Computed values

Formula, Space group, Method, Shear modulus [GPa], Young's modulus [GPa], measured
V2Ru3Be, P4/mmm, r²SCAN, 120, 311, -
Co3Al2Si, P-3m1, r²SCAN, 119, 301, -
AsS2, C2, r2SCAN+rVV10, 10, 26, -
Pt3Au, R-3m, r²SCAN, 49, 137, -
PtTl, P6/mmm, r2SCAN+rVV10, 44, 117, -
beta-Mn2V2O7, C2/m, r2SCAN+U+rVV10, 35, 95, -
Pt2Ga3, P-3m1, r²SCAN, 46, 124, -
PdZnIn, Pnma, r²SCAN, 38, 102, -
Zr2CdIn3, Cmmm, r²SCAN, 53, 133, -
Pd4Au3Pb, Fmmm, r²SCAN, 37, 103, -
L12 Zr3Al, -, r²SCAN, 59, 149, Young's modulus = 135 GPa (L1_2)
TiGe2O6, P4_2/mnm, r²SCAN, 137, 347, -